DFT results

hexagonal TaAl2 [P6422, hexagonal] by DFT (PBEsol) → volume 16.5 Å³ per atom
triclinic C12H4F4Cl2Se2 [P-1, triclinic] by HSE06+D3 (remark: doubtful) → hole mass (harmonic mean over directions) 1.052 m_e
Sc2Rh4ZnAl [R-3m] by DFT-LDA → density of states within about 0.2 eV of the Fermi level 0.337 states/eV per atom
trigonal iron(III) iodide (FeI3) [P-31m, trigonal] by r2SCAN meta-GGA → magnetic moment 1.25 μB per atom